Simulation summary

With r2SCAN, we obtain for Zr₃Se₄ [Cmmm, orthorhombic] a L* value of 66, a CIELAB a* of 18, a b* value of 21 and a chroma (C*_ab) of 28.
Calculations on LaAuSb2 [I4/mmm] with r2SCAN+rVV10 yield a L* value of 80, a CIELAB a* of -3, a b* value of -1 and a chroma (C*_ab) of 3.
With r2SCAN, we obtain for SrCu₁₁ [I4₁/amd, tetragonal] a L* value of 83, a CIELAB a* of 2, a b* value of 6 and a chroma (C*_ab) of 6.
Calculations on RuIrZnGa [F-43m, cubic] with r2SCAN yield a L* value of 67, a CIELAB a* of 0.00, a b* value of -6 and a chroma (C*_ab) of 6.
With r2SCAN, we obtain for MgMnCu4In2 [P4/mmm] a L* value of 79, a CIELAB a* of 0.00, a b* value of 0.00 and a chroma (C*_ab) of 0.00.
Calculations on Mg₃NiAl₃Si₂ [P-62m, hexagonal] with r2SCAN yield a L* value of 82, a CIELAB a* of 6, a b* value of 1 and a chroma (C*_ab) of 6.
With r2SCAN, we obtain for Zr₂Ru₅SnSi₂ [P4/mbm, tetragonal] a L* value of 76, a CIELAB a* of 1, a b* value of -2 and a chroma (C*_ab) of 2.
With r2SCAN, we obtain for Sc₃HfAu₄ [R-3m, rhombohedral] a L* value of 65, a CIELAB a* of 11, a b* value of 8 and a chroma (C*_ab) of 14.
Calculations on Ca2IrPt3Ga4 [P-4m2] with r2SCAN yield a L* value of 83, a CIELAB a* of -2, a b* value of 4 and a chroma (C*_ab) of 5.
With r2SCAN, we obtain for Zr₆RhSn₂ [P-62m, hexagonal] a L* value of 77, a CIELAB a* of 2, a b* value of 3 and a chroma (C*_ab) of 4.
Calculations on Y₄PdIn₃ [P4/mmm, tetragonal] with r2SCAN yield a L* value of 78, a CIELAB a* of -2, a b* value of -2 and a chroma (C*_ab) of 3.
With r2SCAN, we obtain for NiPtAl₂ [P4/mmm, tetragonal] a L* value of 71, a CIELAB a* of -3, a b* value of -3 and a chroma (C*_ab) of 5.